Crystal & Space group & Theory & Shear modulus [GPa] & Young modulus [GPa] & lab value \\
\hline
PtTa & P4/mmm & r2SCAN meta-GGA & 129 & 333 & - \\
MgMnO3 & R-3 & r2SCAN+U & 103 & 260 & - \\
Zr$_4$Lu$_3$N$_8$ & C2/m & r2SCAN meta-GGA & 153 & 367 & - \\
Ir$_5$La$_8$Sr & C2/m & r2SCAN meta-GGA & 15 & 40 & - \\
ReAg$_{24}$P$_{23}$S$_{24}$ & Cm & r2SCAN meta-GGA & 18 & 49 & - \\
cubic dititanium carbide & - & r2SCAN meta-GGA & 79.6 & 203 & - \\
TiGeO$_4$ & Cmcm & r2SCAN meta-GGA & 65 & 162 & - \\
MgTiN2 & R-3m & DFT (PBEsol) & 164 & 392 & - \\
TaSc$_5$C$_4$ & C2/m & r2SCAN meta-GGA & 99 & 238 & - \\
RuTa & P4/mmm & r2SCAN meta-GGA & 81 & 220 & Young's modulus = 250 GPa (L1_0) \\
Ti8CN4 & P-4m2 & DFT (PBEsol) & 118 & 299 & - \\
NdFe2Ge2 & I4/mmm & r2SCAN meta-GGA & 55 & 140 & - \\
La$_6$As$_5$Se & C2/m & r2SCAN meta-GGA & 43 & 108 & - \\
PtMg$_3$ & P6$_3$/mmc & r2SCAN meta-GGA & 26 & 70 & - \\
Pt$_2$ScLaGe$_2$ & P-3m1 & r2SCAN meta-GGA & 56 & 146 & - \\
GeSiTe$_3$ & P1 & r2SCAN+rVV10 & 9 & 21 & - \\
Zn$_3$Cd$_{12}$GeSe$_{16}$ & I-43m & r2SCAN+rVV10 & 12 & 33 & - \\
Pt$_2$CoFe & P4/mmm & r2SCAN meta-GGA & 96 & 251 & - \\
AuRh$_{24}$Co$_{23}$As$_{24}$ & Pm & r2SCAN meta-GGA & 56 & 154 & - \\
LiSi$_2$As$_3$ & Cc & r2SCAN+rVV10 & 33 & 84 & - \\
TaScN$_2$ & P6$_3$/mmc & r2SCAN meta-GGA & 212 & 512 & - \\
Sn$_5$Pt$_3$Ca$_2$ & Pnma & r2SCAN meta-GGA & 41 & 107 & - \\
Zn$_7$Ti$_6$ & R-3m & r2SCAN meta-GGA & 74 & 184 & - \\
TiRbSe$_2$ & R-3m & r2SCAN+rVV10 & 30 & 75 & - \\
Ti$_8$N$_5$ & C2/m & r2SCAN meta-GGA & 123 & 307 & - \\
SmNbRu2 & P4/mmm & r2SCAN meta-GGA & 57 & 153 & - \\
LaNiAsH & P4/nmm & r2SCAN meta-GGA & 45 & 115 & - \\
OsY$_4$Te & Pnma & r2SCAN+rVV10 & 33 & 84 & - \\
MgMnB2O5 & P-1 & r2SCAN meta-GGA & 52 & 136 & - \\
V5Si & Cmmm & DFT (PBEsol) & 63 & 171 & - \\
rock-salt strontium oxide & Fm-3m & r2SCAN+rVV10 & 61 & 152 & shear modulus = 59.1 GPa (rock salt, single crystal, 298 K, Hill average from single-crystal constants, ultrasonic pulse), Young's modulus = 142.3 GPa (300 K, Hill average of single-crystal elastic constants) \\
Mg$_2$O$_5$S & C2/m & r2SCAN+rVV10 & 37 & 92 & - \\